DFT (LDA) gives TaNb (Fd-3m) a near-Fermi-level density of states (DOS, window half-width ≈ 0.2 eV) of 1.352 states/eV per atom, a ⟨vF⟩ of 5.615 10⁵ m/s, a shear modulus (VRH average) of 57.56 GPa, a Young's modulus (Voigt–Reuss–Hill average) of 158.1 GPa, an elastic stiffness constant C11 of 304.8 GPa and an elastic stiffness constant C12 of 159.5 GPa.